Simulation summary

formula & space group & case & functional & remark & result & experimental value \\
\hline
La2Au2SnAs & P-6m2 & -1% biaxial strain in the (0001) plane & DFT-PBE & - & volume 25.5 Å³ per atom & - \\
Hf₂TiC₃ & P3̄m1 & +1.5% biaxial strain parallel to (0001), zero out-of-plane strain & PET-OMAD-S (machine-learned potential) & - & energy relative to the unstrained cell 8.710 meV/atom; mean in-plane stress, positive in tension 7.939 GPa & - \\
orthorhombic barium chloride & Pnma & - & DFT-r2SCAN & without LO-TO splitting & highest zone-center phonon 204 cm⁻¹ & - \\
C11b niobium disilicide & - & biaxial ε_∥ = +0.5%, (001) plane & DFT (LDA) & - & strain normal to the (001) plane -0.242 % & - \\
SnSi₂O₆ & C222 & - & DFT (LDA) & - & calculated smallest direct gap 3.285 eV & - \\
WPt₃ & I4/mmm & biaxial ε_∥ = -1.5%, (001) plane & PW91 & - & calculated band gap 0.00 eV & - \\
KLiTa₂O₆ & R32 & - & TPSS & - & electron effective mass 0.48 electron masses & - \\
zinc blende gallium nitride & F4̄3m & uniaxial [111] strain of +2.25%, laterally clamped & DFT (LDA) & - & energy relative to the unstrained cell 6.916 meV/atom; uniaxial stress, positive in tension 9.049 GPa & - \\
AlBAs₂ & R3m & uniaxial [11̄00] strain of +3.6%, laterally clamped & DFT-PBE & - & calculated band gap 0.15 eV & - \\
Sc₃YAlN₅ & R3m & - & MACE-MPA-0 (machine-learned potential) & - & volume 11.5 Å³ per atom & - \\
ordered PbS₀.₅Se₀.₅ & R3̄m & - & rev-vdW-DF2 & - & formation energy -0.62 eV per atom & - \\
In2AlAs3 & P3m1 & - & DFT-r2SCAN & - & elastic constant C33 123.9 GPa; elastic constant C44 29.04 GPa; Poisson's ratio (Hill average) 0.276; Vickers hardness (empirical estimate) 5.008 GPa; longitudinal speed of sound in a polycrystal 4.621 km/s; transverse speed of sound in a polycrystal 2.570 km/s & - \\
VW₂MoSi₈ & P2/m & biaxial ε_∥ = -2%, (010) plane & DFT-r2SCAN & - & longest distance from V to its first shell of neighbours 2.589 Å; strain normal to the (010) plane 0.637 % & - \\
AlNb3 & R-3m & on the lattice of AlMo3 & BLYP & - & density of states within about 0.2 eV of the Fermi level 0.732 states/eV per atom; mean Fermi velocity 4.951 10⁵ m/s & - \\
TmEuNi₈B₂ & P6/mmm & - & PBE+U & - & volume 12.5 Å³ per atom & - \\
CoNiGeSi & P2₁ & biaxial ε_∥ = +2%, (001) plane & PET-MAD-S 1.6 (machine-learned potential) & - & energy relative to the unstrained cell 6.618 meV/atom; mean in-plane stress, positive in tension 4.428 GPa & - \\
PbAl₂HfO₆ & Imm2 & - & DFT-PBE & - & hole mass (harmonic mean over directions) 1.302 m_e & - \\
3C-silicon carbide & - & - & DFT-PBE & - & calculated smallest direct gap 4.553 eV & smallest direct gap 6.0 eV (3C, 298 K) \\
CoPdCu & P3̄m1 & - & EAM (force field) & - & volume 12.8 Å³ per atom & - \\
HfVO₄ & P4̄2₁m & +2% biaxial strain parallel to (001), zero out-of-plane strain & DFT-PBEsol & - & magnetic moment 0.17 μB per atom & - \\
lithium strontium orthosilicate & P3₁21 & - & DFT-PBEsol & - & formation energy -2.77 eV per atom & - \\
InAl2P3 & Pmm2 & - & DFT-PBEsol & - & calculated band gap 1.38 eV & - \\
Ba3Sn2TiO9 & P4/mmm & - & BLYP & - & electron effective mass 0.23 electron masses & - \\
Pt₃ZnO₆ & Cmmm & - & GW (G0W0 from PBEsol) & - & calculated band gap 0.97 eV & - \\